Simulation summary

Crystal	Symmetry	Case	Method	Calculated smallest direct gap [eV]
CsKAg2Te2	P-3m1, no. 164	lattice parameters set to CsKNa2Te2 values	DFT (LDA)	0.425